Simulation summary

Q: What does r2SCAN give for Na2MgZrS4 (P2/m) (on the lattice of Na2MgZrSe4) (remark: without LO-TO splitting)?
A: The ω_max(Γ) is 301 cm-1.

Task: estimate the PBEsol result for ZnPbF6 (R-3).
Answer: min. optical phonon freq. at Γ (imag. as negative) -138.8 cm-1

Task: estimate the r²SCAN+SOC result for Ga4Sn2TeS (I-4).
Answer: volume 27.4 Å³ per atom

Q: What does PET-MAD-S 1.6 (machine-learned potential) give for B5P3Sb2 (R3m)?
A: The min. optical phonon freq. at Γ (imag. as negative) is 79.77 cm-1.